Simulation summary

* HfZr₂CN₂ (P3̄m1), (101̄0) surface plane, 11.2-Å-thick slab: r²SCAN WF 3.56 eV
* RuNiSi2 (P21), (100) surface, 9.1 Å film: PBEsol WF 4.55 eV
* Heusler TiCo₂Sn, (110) surface plane, 4.2-Å-thick slab: PBE WF 3.86 eV
* Ti2NBr (P-6m2), (11-20) surface, 9.3 Å film: RPBE WF 3.63 eV